Simulation summary

crystal; system; method; remark; ⁶⁷Zn quadrupole coupling C_Q (eQV_zz/h) [MHz]; quadrupole asymmetry parameter η
a-InGaZnO₄; "Zn atom (bonded to 5 O; 3.96 Å from the defect) at an O vacancy holding one H (charge -1; as H on metal; the missing O was bonded to 1 In and 2 Ga; nearest metals Ga at 1.7 Å, Ga at 1.8 Å, In at 2.4 Å, Zn at 2.8 Å and Zn at 3.2 Å)"; DFT-r2SCAN; "such values missed their lab check; a learned potential made the glass; metals trap two of the electrons, and in HSE06 such forms are almost never as stable as charge +1"; -19.7; 0.64